| Compound | System | Method | Remark | Computed average energy above EV of the second-lowest minority-spin defect band in the gap [eV] | Computed E_min − E_VBM of the second-lowest minority-spin in-gap impurity band [eV] | Computed maximum energy of the second-lowest minority-spin in-gap impurity band above the VBM [eV] | Occupation of the second minority-spin in-gap impurity band counted up from the lowest [%] | Percentage of the second-lowest minority-spin in-gap impurity band on Zn [%] | Weight of the second-lowest minority-spin in-gap impurity band on the atoms neighboring Zn [%] |
|---|---|---|---|---|---|---|---|---|---|
| 3C-SiC crystal (F-43m) with 3.0×10²¹ zinc atoms per cubic centimeter incorporated on 6.25% of its silicon sites | neutral dopants in a periodic supercell, undoped r2SCAN lattice parameters, without SOC | LAK on r²SCAN geometries | not checked against measurements; its carriers are neither clearly free nor bound; the valence band edge is ill-defined | 0.50 | 0.24 | 0.76 | 7 | 17 | 41 |